First-principles data

Calculations on the (Al$_{\mathrm{Hf}}$ + Al$_{\mathrm{Hf}}$) complex in monoclinic hafnium oxide in P2$_{1}$/c (charge -1, spin 1/2, about C1 symmetry, nucleus: O with 1 Al at 1.92 Å and 1 Hf at 2.18 Å, with the most spin) with PBEsol on HSE06 geometries (remark: this charge is never the stable one) yield an isotropic ¹⁷O HFCC of -36.5 MHz, a ¹⁷O anisotropic hfi parameter (A∥ − a)/2 of -89.4 MHz, an oxygen-17 quadrupole coupling constant (QCC) of -9.32 MHz and a Voronoi spin population of the atom of 0.594 electrons. With r2SCAN on HSE06 geometries, we obtain for the (V$_{\mathrm{O}}$ + Si$_{\mathrm{Hf}}$) complex in zircon-type hafnium silicate (charge +1, spin 1/2, about Cs symmetry, nucleus: O with 1 Si at 1.62 Å and 2 Hf at 2.12 to 2.28 Å, 1.62 Å from the atom with the most spin, mean of 2 alike) (remark: this charge is never the stable one; in a test radical the isotropic part was over 25% off the all-electron value) an isotropic ¹⁷O HFCC of -36.3 MHz and a ¹⁷O anisotropic hfi parameter (A∥ − a)/2 of -9.60 MHz. With PBEsol on HSE06 geometries, we obtain for Cr$_{\mathrm{Hf}}$ in HfZrO$_{4}$ (HZO) in Pc (polar orthorhombic phase, Hf and Zr in alternate (001) planes, charge 0, spin 1, about C1 symmetry, nucleus: O with 1 Cr at 2.12 Å, 2 Zr at 2.14 to 2.34 Å and 1 Hf at 2.25 Å, 2.12 Å from the atom with the most spin) an isotropic ¹⁷O HFCC of 2.09 MHz, a ¹⁷O anisotropic hfi parameter (A∥ − a)/2 of 1.51 MHz, an oxygen-17 quadrupole coupling constant (QCC) of -1.71 MHz and a Voronoi spin population of the atom of 0.012 electrons. Calculations on the (Si$_{\mathrm{Al}}$ + La$_{\mathrm{Al}}$) complex in alpha-alumina in R$\bar{3}$c (charge 0, spin 1/2, about C1 symmetry, nucleus: O with 1 Si at 1.69 Å and 3 Al at 1.89 to 2.10 Å, 1.69 Å from the atom with the most spin) with DFT-HSE06 (remark: this charge is never the stable one) yield an isotropic ¹⁷O HFCC of -50.9 MHz, a ¹⁷O anisotropic hfi parameter (A∥ − a)/2 of -5.29 MHz, a Voronoi spin population of the atom of 0.032 electrons, an integrated s spin density inside the atomic PAW sphere of 0.005 electrons and a p-projected spin magnetization within the atom's PAW sphere of 0.021 electrons. Calculations on Bi$_{\mathrm{Zr}}$ in monoclinic zirconia (charge 0, spin 1/2, about C1 symmetry, nucleus: O with 3 Zr at 2.16 to 2.24 Å and 1 Bi at 2.27 Å, 2.27 Å from the atom with the most spin) with DFT-HSE06 (remark: this charge is never the stable one) yield an isotropic ¹⁷O HFCC of -58.3 MHz, a ¹⁷O anisotropic hfi parameter (A∥ − a)/2 of -23.0 MHz, an oxygen-17 quadrupole coupling constant (QCC) of -2.54 MHz, a η of 0.23, a Voronoi spin population of the atom of 0.138 electrons and an integrated s spin density inside the atomic PAW sphere of 0.008 electrons. Calculations on Li on Zn's site next to a vacancy of O in wurtzite ZnO in P63mc (charge 0, spin 1/2, about Cs symmetry, nucleus: O with 4 Zn at 1.94 to 1.99 Å, 1.94 Å from the atom with the most spin, mean of 2 alike, the lower in isotropic coupling's size of 2 such) with DD-PBE0 on HSE06 geometries (remark: this charge is never the stable one) yield an isotropic ¹⁷O HFCC of -16.5 MHz, a ¹⁷O anisotropic hfi parameter (A∥ − a)/2 of -3.40 MHz, an oxygen-17 quadrupole coupling constant (QCC) of -0.89 MHz and a Voronoi spin population of the atom of 0.022 electrons. With PBEsol on HSE06 geometries, we obtain for the (V$_{\mathrm{O}}$ + In$_{\mathrm{Ga}}$) complex in monoclinic gallium oxide (charge +1, spin 1/2, on the Ga site with 4 O at a mean 1.84 Å and the O site with 3 Ga at a mean 1.91 Å, about Cs symmetry, nucleus: O with 4 Ga at 1.92 to 2.08 Å, 3.99 Å from the atom with the most spin) (remark: this charge is never the stable one) an isotropic ¹⁷O HFCC of -24.7 MHz, a ¹⁷O anisotropic hfi parameter (A∥ − a)/2 of -2.67 MHz and a Voronoi spin population of the atom of 0.022 electrons. With DFT-HSE06, we obtain for the (F$_{\mathrm{O}}$ + F$_{\mathrm{O}}$) complex in α-quartz germanium dioxide in P3$_{1}$21 (charge +1, spin 1/2, about C1 symmetry, nucleus: O with 3 Ge at 1.82 to 2.08 Å, 2.08 Å from the atom with the most spin) (remark: this charge is never the stable one) an isotropic ¹⁷O HFCC of -118 MHz, a ¹⁷O anisotropic hfi parameter (A∥ − a)/2 of -13.1 MHz, an oxygen-17 quadrupole coupling constant (QCC) of 7.50 MHz, a η of 0.46, a Voronoi spin population of the atom of 0.090 electrons and an integrated s spin density inside the atomic PAW sphere of 0.013 electrons. With r2SCAN on HSE06 geometries, we obtain for Rh$_{\mathrm{Ga}}$ in InGaZnO$_{4}$ (IGZO) in P2/m (Ga and Zn ordered in rows, charge -1, spin 1/2, about Cs symmetry, nucleus: O with 1 Ga at 1.81 Å, 2 Zn at 1.95 to 2.19 Å and 1 Rh at 2.09 Å, 2.09 Å from the atom with the most spin, mean of 2 alike) (remark: in a test radical the isotropic part was over 25% off the all-electron value) an isotropic ¹⁷O HFCC of -3.73 MHz and a ¹⁷O anisotropic hfi parameter (A∥ − a)/2 of -5.35 MHz. With DD-PBE0 on HSE06 geometries, we obtain for Al on La's site next to Ge on La's site in hexagonal La2O3 in P-3m1 (charge 0, spin 1/2, about C1 symmetry, nucleus: O with 1 Ge at 1.83 Å, 1 Al at 1.86 Å and 2 La at 2.63 to 2.64 Å, 1.83 Å from the atom with the most spin) (remark: this charge is never the stable one) an isotropic ¹⁷O HFCC of -60.3 MHz, a ¹⁷O anisotropic hfi parameter (A∥ − a)/2 of -12.9 MHz, an oxygen-17 quadrupole coupling constant (QCC) of -4.94 MHz and a Voronoi spin population of the atom of 0.078 electrons. With DFT-HSE06, we obtain for the (F$_{\mathrm{O}}$ + F$_{\mathrm{O}}$) complex in MgO (magnesium oxide) in Fm$\bar{3}$m (charge +1, spin 1/2, about D2h symmetry, nucleus: O with 6 Mg at 2.10 Å, 4.77 Å from the atom with the most spin, mean of 2 alike) (remark: this charge is never the stable one) an isotropic ¹⁷O HFCC of -13.7 MHz, a ¹⁷O anisotropic hfi parameter (A∥ − a)/2 of -0.29 MHz, an oxygen-17 quadrupole coupling constant (QCC) of -0.40 MHz, a η of 0.84, a Voronoi spin population of the atom of 0.004 electrons and an integrated s spin density inside the atomic PAW sphere of 0.001 electrons. With PBEsol on HSE06 geometries, we obtain for the (H$_{\mathrm{i}}$ + Ga$_{\mathrm{Ti}}$) complex in rutile (titanium dioxide) (charge -1, spin 1/2, about C1 symmetry, nucleus: O with 3 Ti at 1.87 to 2.04 Å, 2.04 Å from the atom with the most spin) an isotropic ¹⁷O HFCC of 3.62 MHz, a ¹⁷O anisotropic hfi parameter (A∥ − a)/2 of -1.72 MHz and a Voronoi spin population of the atom of 0.010 electrons.